DFT results

* Ag [Fm-3m], Se on Ag's site at the intrinsic stacking fault on (111): RPBE on rescaled r2SCAN geometries (VASP) (remark: not checked against measurements) segregation energy at the site closest to the fault plane (negative = bound) -0.035 eV
* a-GaZnO (Ga:Zn = 1:2), O atom (bonded to 2 Ga and 2 Zn; 3.88 Å from the defect) at an O vacancy (charge +2; the missing O was bonded to 1 Ga and 3 Zn; nearest metals Ga at 2.1 Å, Zn at 2.2 Å, Zn at 2.4 Å, Zn at 3.1 Å and Zn at 3.1 Å): r²SCAN (remark: not checked against measurements; a learned potential made the glass; without the cell's charged background, about 0.2 eV higher per unit of positive charge; with the core hole its sign may differ) initial-state chemical shift of the O 1s binding energy from its mean in the defect-free film 0.10 eV, defect-induced initial-state shift in the O 1s binding energy of the same atom 0.09 eV
* gaseous SbOCl2⁻, singlet, anion of: dichlorooxoantimony: ωB97X-D3(BJ) energy of zero-point vibrations 0.120 eV
* dissociation step *Al(CH3)2Cl2 → *Al(CH3)Cl2 + *CH3 on the (111) facet of Al3Sc terminated by both Al and Sc: r2SCAN+rVV10//rev-vdW-DF2 (remark: this method puts whole depositions too far uphill) reaction energy at infinite separation of the adsorbed species -0.37 eV
* gas-phase ion-pair formation e⁻ + Si(iBu)Cl3 → SiCl3⁻ + iBu⁺ (rearranged) + e⁻: B2GP-PLYP-D3(BJ)//ωB97X-D3(BJ) (remark: not checked against measurements) Eth (thermochemical, 0 K) 7.46 eV
* unsupported 8-cation-layer ZrO2 (112) slab cleaved from the tetragonal P42/nmc phase, indexing cell 3.6 Å × 3.6 Å × 5.2 Å, HF uptake of 1 per 37 Å² per side: r2SCAN+rVV10 (remark: not checked against measurements; it may have no barrier to the lower form; only metastable) effective coordination number in cation layer 1 from the surface, averaged over both faces 5.6, effective coordination number in cation layer 2 from the surface, averaged over both faces 6.1, effective coordination number in cation layer 3 from the surface, averaged over both faces 7.1, effective coordination number in cation layer 4 from the surface, averaged over both faces 6.5
* 2H-molybdenum disulfide [P63/mmc], Vac_{Mo}-Vac_{S} associate, 2H polytype, at the measured lattice, charge 0, atom: S with 2 Mo at 2.28 Å, part of the defect: HSE06 ΔSCF on r2SCAN geometries (remark: such values missed their lab check, which had only other elements) ΔEB(S 2p) relative to the perfect crystal 0.13 eV
* the reaction CH2NH* → CH2* + NH* on Pt(111): harmonic transition-state theory on rev-vdW-DF2 (remark: this method missed its lab check on barriers) base-10 logarithm of the forward reaction rate constant in s⁻¹ at 200 °C -4.4, base-10 logarithm of the forward reaction rate constant in s⁻¹ at 300 °C -1.2, base-10 logarithm of the forward reaction rate constant in s⁻¹ at 400 °C 1.0, log10 kb (s⁻¹ per site, unit coverages) at 300 °C -1.3, log10 of the fraction of gas-phase collisions with the surface that lead to reaction at 300 °C -6.3
* beta-Si3N4 [P63/m], interstitial Al: DD-RSH-CAM (remark: a lower state may be missing; the guest may have taken a host atom's site; this method missed its lab check on levels) PL band width W(300 K) for hole capture by the 0 state 0.65 eV
* reaction Ru(EtCp)(dmpd)* → Ru(EtCp)* + dmpd* on Ru(10-15), dmpd: 2,4-dimethylpentadienyl: optB88-vdW//rev-vdW-DF2 (remark: this method puts whole depositions too far uphill) reaction energy at infinite separation of the adsorbed species -2.30 eV
* ionizing collision of an electron with a free BHBr molecule producing BH + Br⁺ + 2e: ωB97M-V//ωB97X-D3(BJ) (remark: not checked against measurements) Eth (thermochemical, 0 K) 15.22 eV
* the reaction Ti(CH3)Cl3* → TiCl3* + CH3* on Si-terminated C49-TiSi2(021) (axes a < c < b): harmonic transition-state theory on rev-vdW-DF2 (remark: this method missed its lab check on barriers; DFT didn't follow the whole path) base-10 logarithm of the forward reaction rate constant in s⁻¹ at 200 °C 7.3, base-10 logarithm of the forward reaction rate constant in s⁻¹ at 300 °C 8.1, base-10 logarithm of the forward reaction rate constant in s⁻¹ at 400 °C 8.6, log10 of the fraction of gas-phase collisions with the surface that lead to reaction at 300 °C -4.6
* cubic platinum dialuminide [Fm-3m], V_Pt–C complex, C adjacent to 8 Al: PBEsol on rescaled r2SCAN geometries (remark: not checked against measurements; a lower, broken-up form of the interstitial isn't counted) binding energy Eb between the vacancy and the C interstitial (zero-point vibrations omitted, positive if binding is favourable) 2.70 eV, trapping energy of interstitial carbon at the vacancy (positive if trapping is favourable, including r2SCAN zero-point energy) 2.77 eV
* clean TiN(100) slab, Cl atom (bonded to Ti of the surface; one of 2 alike) of reacted Cl2 (split into 2 × Cl (on Ti)), adsorbed at a surface density of 0.86 × 10¹⁴ per cm²: r2SCAN+rVV10 (remark: other products may be lower) adsorbate–surface Cl–Ti bond length 2.31 Å, vertical offset Δz from the highest non-H atom of the pre-adsorption surface 2.4 Å
* ionizing collision of an electron with a free WF2(NH2) molecule producing WF(NH2) + F⁺ + 2e: B2GP-PLYP-D3(BJ)//ωB97X-D3(BJ) (remark: not checked against measurements; a ground state's spin is unsure) Eth (thermochemical, 0 K) 23.14 eV
* t-phase Hf0.5Zr0.5O2 (P42/nmc) with 6.25% Lu (cation-site basis) and 1.56% compensating O vacancies (O-site basis), εxx = εyy = +2% referred to the polar phase's (111) plane, this phase's own lowest-energy orientation, one SQS realization, Hf15Zr15Lu2O63: r2SCAN+rVV10 (remark: the tetragonal cell is distorted, and is tetragonal only on average) average Born effective charge of Lu 3.90 e, average Born effective charge of Hf 5.19 e, average Born effective charge of Zr 5.34 e, average Born effective charge of O -2.63 e